Compound, Space group, Case, Method, Electron work function [eV]
FeNb₂S₆, -, freestanding sheet, GGA-PBEsol, 5.64
Ni₃TiZn₂, P3̄m1, "(101̄0)-oriented surface, 7.1 Å film", GGA-PBEsol, 4.20
CoSiTa₄, I422, "(100)-oriented surface, 12.2 Å film", HISS+SOC, 3.39
MoS₄Ta, Pc, "freestanding sheet, 1 layer", rVV10, 6.09